{"formula": "monoclinic P21/c Hf0.5Zr0.5O2 with 12.5% cation-site La doping and 3.12% of O sites vacant for charge compensation", "case": "polar-phase (001) in-plane lattice, ε_∥ = -2%, this phase in its lowest-energy epitaxial orientation, single quasirandom Hf14Zr14La4O62 supercell", "xc": "LDA", "remark": "not checked against measurements", "mean static k value at fixed strain": 20.1, "static κ normal to the film at fixed strain, long axis out-of-plane, 2-fold axis in-plane": 17.9, "average high-frequency dielectric constant ε_∞": 5.10, "lowest principal static κ at fixed strain": 17.6, "intermediate principal static κ at fixed strain": 19.8, "largest eigenvalue of the static dielectric tensor at fixed strain": 22.9}
{"formula": "B(OH)F-OSi(OH)3 + H3PO4 reaction in water (B–O cleavage, borosilicate glass cluster model)", "case": "3 extra explicit H2O, [etchant] = 1 M, associative pathway", "xc": "ωB97M-V/SMD//B3LYP-D4", "remark": "this method missed its lab check", "effective activation Gibbs energy at 25 °C (maximum rise above the lowest preceding minimum, reactants included) [kJ mol⁻¹]": 46.8, "decadic logarithm of the Eyring–Polanyi rate per bond in s⁻¹ at 25 °C with etchant at 1 mol dm⁻³": 4.6, "log10 of the dilute-limit bimolecular TST rate constant per bond in M⁻¹ s⁻¹ at 25 °C": 5.4}